BiSc(PO4)2 in #164 by r2SCAN (remark: has imaginary modes; without LO-TO splitting) -> highest zone-center phonon 1132 cm⁻¹